Computed values

Q: What does DFT (r2SCAN) give for CuCrTiS₄ [Ima2, orthorhombic]?
A: The C44 is 44.6 GPa, the C55 is 36.0 GPa and the C66 is 48.5 GPa.

Q: What does DFT (r2SCAN) give for Y₃VFe₈ [R3m, rhombohedral]?
A: The C11 is 190 GPa, the C12 is 66.3 GPa, the C13 is 59.7 GPa, the C33 is 203 GPa, the C44 is 57.0 GPa and the C14 is -5.1 GPa.

Task: estimate the r²SCAN+U result for Mg2MnNb2O8 [C2/c].
Answer: C44 75.7 GPa, C55 57.2 GPa, C66 51.1 GPa, C15 -10.6 GPa, C25 -1.7 GPa and C35 -22.7 GPa

Q: What does r²SCAN+rVV10 give for C₁₄H₁₂CuN₆NiO₂ [C2/c, monoclinic]?
A: The C46 is 21.8 GPa.

Q: What does DFT (r2SCAN) give for alpha-V₃S?
A: The C11 is 315 GPa, the C12 is 150 GPa, the C13 is 151 GPa, the C33 is 390 GPa, the C44 is 102 GPa and the C66 is 129 GPa.

Q: What does DFT (r2SCAN) give for CrFe₂SnC [C2/m, monoclinic]?
A: The C44 is 55.8 GPa, the C55 is 70.0 GPa, the C66 is 85.1 GPa, the C15 is 3.1 GPa, the C25 is 5.2 GPa and the C35 is -1.3 GPa.

Task: estimate the r²SCAN+rVV10 result for Na2AuBi [Cmcm].
Answer: C44 25.1 GPa, C55 11.9 GPa and C66 6.2 GPa

Task: estimate the DFT (r2SCAN) result for CoIr₄ [I4/m, tetragonal].
Answer: C11 565 GPa, C12 206 GPa, C13 232 GPa, C33 518 GPa, C44 239 GPa and C66 220 GPa